Computed values

When Zn3In2O6 (lamellar, wurtzite-type ZnO slabs interspersed with InO3 lamella, R-3m) is measured, the band gap is 2.6 eV. Zn<sub>3</sub>In<sub>2</sub>O<sub>6</sub> in R3m, rhombohedral was studied in HSE06 hybrid DFT, where its theoretical bandgap energy equals 2.23 eV.
Within HSE06 hybrid DFT, ordered Zr<sub>0.5</sub>Ti<sub>0.5</sub> in P-3m1, trigonal (periodic 4/4 multilayer) is found to have a theoretical bandgap energy of 0.00 eV.